Calculated properties

We ran DFT (r2SCAN) on the (11-20) surface plane of rhombohedral Rh2Co5Ni (R3m) (3.8 Å thin film) and found that its D(E) averaged from about 0.2 eV below to about 0.2 eV above EF is 1.063 states/eV per atom, its near-EF spin polarization is -54.88 % and its highest spin magnetic moment among all atomic sites is 2.171 μ_B.

We ran hybrid DFT (HSE06) on Ti2Ir2SiGe (P-6m2) and found that its Debye temperature ΘD from the average sound velocity is 395.6 K.

When triclinic Cr3W3B8 (P-1) is calculated with DFT (PBEsol), the volume is 9 Å3/atom.

When a Sn-on-Ir substitution (Sn_Ir) in hexagonal IrAl3 (P63/mmc) (x_Sn = 25%) is calculated with HSEsol, the D(E) averaged from about 0.4 eV below to about 0.4 eV above EF is 0.154 states/eV per atom.